Computed values

Crystal  Symmetry  Functional  Longest distance from In to its first shell of neighbours [Å]
orthorhombic In₂Sc₂YN₅  Imm2, No. 44  GGA-PBEsol  2.393